Crystal & Case & Theory & Remark & Result \\
\hline
methylated amorphous SiO2 (a model of SiOCH), with 2.8 Si-CH3 and 1.4 OH per nm², carrying the product of O-H* + Ru(dmbd)(CO)3 → O-Ru(CO)3(dmbd·H)* & H2 adsorbed, 1.45 nm² cell & transition-state theory on ωB97M-V//r2SCAN+rVV10 & not checked against measurements; one patch of a glass that a learned potential made; the slab may have a lower form & log10 of the rate coefficient for molecular desorption in s⁻¹ at 150 °C 12.7; log10 of the rate coefficient for molecular desorption in s⁻¹ at 250 °C 12.7; log10 of the rate coefficient for molecular desorption in s⁻¹ at 350 °C 12.7; log10 of the rate coefficient for molecular desorption in s⁻¹ at 450 °C 12.6 \\
a-Si3N4 surface terminated by NH2 (4.3 nm⁻²) and NH (4.3 nm⁻²), with Mo(cht)(CO)2 chemisorbed through loss of CO from Mo(cht)(CO)3 & H2 adsorbed, 1.16 nm² cell & transition-state theory on rev-vdW-DF2//r2SCAN+rVV10 & not checked against measurements; one patch of a glass that a learned potential made; the slab has a lower form & log10 of the rate coefficient for molecular desorption in s⁻¹ at 450 °C 13.1 \\